compound & case & functional & remark & result \\
\hline
gaseous BCl3(AsH3)⁺ & doublet, in loosely held pieces, cation of: (arsine)trichloroboron & ωB97X-D3(BJ) & DFT may falsely share the charge between the ion's pieces & Hirshfeld charge on the B atom 0.19 e; least positive Hirshfeld charge on one Cl atom 0.02 e; most positive Hirshfeld charge on one Cl atom 0.06 e; Hirshfeld spin population on the B atom 0.01; lowest Hirshfeld spin population on one Cl atom 0.01; highest Hirshfeld spin population on one Cl atom 0.17 \\
gaseous BCl(NH3) & name: amminechloroboron & ωB97X-D3(BJ) & - & Hirshfeld charge on the B atom -0.20 e; Hirshfeld charge on the Cl atom -0.16 e; Hirshfeld charge on the ammine ligand 0.36 e \\
gaseous BF2(OH2)⁺ & singlet, cation of: aquadifluoroboron & ωB97X-D3(BJ) & - & Hirshfeld charge on the B atom 0.54 e; Hirshfeld charge on each F atom -0.07 e; Hirshfeld charge on the aqua ligand 0.59 e \\
gaseous BF(NH3) & name: amminefluoroboron & ωB97X-D3(BJ) & - & Hirshfeld charge on the B atom 0.02 e; Hirshfeld charge on the F atom -0.10 e; Hirshfeld charge on the ammine ligand 0.07 e \\